Computed values

Al3AgLa (Cmcm, No. 63)
functional: r2SCAN meta-GGA
calculated band gap: 0.00 eV

Rb2RhNp3O12 (P-1)
functional: r2SCAN shifted to the HSE06 gap
refractive index at 589 nm (at 42° from b): 2.19
refractive index at 589 nm (at 24° from c): 2.23
refractive index at 589 nm (at 49° from a): 2.25